Computed values

* Pt4Rh (space group #166), (10-11) surface, 9.5 Å thick film: LDA (remark: doubtful: it includes the strain energy of another functional's geometry) surface formation energy 2.73 J m⁻²
* PbSe6Sn5 (space group #12): GGA-PBEsol enthalpy of formation -0.46 eV atom⁻¹
* KGaH2 (space group Cmcm), (001) surface, 13.5 Å film: PET-OMat-S (machine-learned potential) surface formation energy 0.45 J m⁻²
* CoNiB (space group Fdd2): r²SCAN lattice parameter a 7.867 Å, length of lattice vector b 9.221 Å, length of lattice vector c 6.066 Å
* 4H(a)-Se2Ta, Ga_{Ta} center (site 1 of 3), 25% Ga-doped: rVV10 DOS within ~0.4 eV of E_F 0.676 states/eV per atom
* Ba2Ga4PdPt3 (space group #21), Pt_{Ga}^× center (site 2 of 3), simulation box of 30 atoms: HSE12 DOS within ~0.4 eV of E_F 0.382 states/eV per atom
* RhAsS (space group P213), (001) surface, 8.6 Å film: r²SCAN calculated E_g 0.26 eV; vs experiment: bulk RhAsS (phase not stated): band gap 1.2 eV
* RhTa (space group #129), (001) surface, 6.0 Å thick film: r²SCAN work function Φ 4.09 eV
* K2IrBr6 (space group C2/m), neutral K vacancy, 36-atom cell: r²SCAN DOS within ~0.4 eV of E_F 0.562 states/eV per atom, degree of spin polarisation around E_F -51.03 %, largest local magnetic moment (spin contribution) 0.688 Bohr magnetons
* IScTe (space group #59), atomically thin sheet, 3-layer stack: HISS (remark: doubtful) CBM effective mass 0.45 m_0
* TiMo2Al8 (space group Cm): sX-LDA DOS within ~0.4 eV of E_F 0.360 states/eV per atom
* Ag2AuF6Ga (space group #12), (010) surface, 8.5 Å thick film: HISS calculated E_g (direct) 4.050 eV